* GaBaGeH (space group No. 156): r²SCAN max. polar LO freq. 1286 1/cm
* potassium calcium bromide (space group No. 62): r²SCAN and r²SCAN+rVV10 max. polar LO freq. 248 1/cm
* InCa$_{3}$P$_{3}$ (space group No. 62): r²SCAN max. polar LO freq. 338 1/cm
* AlRuFeTa (space group No. 216): r²SCAN max. polar LO freq. 361 1/cm
* portlandite (calcium hydroxide): r²SCAN and r²SCAN+rVV10 max. polar LO freq. 3803 1/cm
* CdBeGe$_{2}$As$_{4}$ (space group No. 82): r²SCAN max. polar LO freq. 473 1/cm
* Mg$_{2}$CaSe$_{3}$ (space group No. 71): r²SCAN max. polar LO freq. 304 1/cm
* Sr$_{9}$As$_{4}$S$_{15}$ (space group No. 160): r²SCAN and r²SCAN+rVV10 max. polar LO freq. 372 1/cm
* strontium molybdate(IV) (space group No. 2): r²SCAN+U and HSE06 max. polar LO freq. 716 1/cm
* Ca3ZnON2 (space group P4/mmm): r²SCAN max. polar LO freq. 767 1/cm
* YSc(AsO4)2 (space group I-4m2): r²SCAN max. polar LO freq. 956 1/cm
* clinohedrite (CaZnSiO$_{4}$·H$_{2}$O): r²SCAN max. polar LO freq. 3328 1/cm